Simulation summary

güggenite (MgCu2O3), (100) face, film thickness 8.1 Å | DFT-PBE | surface energy 0.6 J/m2